First-principles data

According to HSE06-D3(BJ)//r2SCAN+rVV10, the etch step (*O)SiF3 + HF(g) + HF(g) → *OH + HF(g) + SiF4(g) (HF breaking the last Si-O back bond, with a second HF as the proton's relay; once the site has reacted with 2 HF) on α-quartz SiO2(10-10) with 7.6 vicinal silanols per nm² (1.31 nm² cell) (remark: r2SCAN+rVV10 missed its lab check on barriers; a higher saddle may lie on the way; the saddle covers only a later part of the step) has an Ea (from the adsorbed state) of 1.74 eV and a transition state energy ETS referenced to the free reactants of 0.63 eV.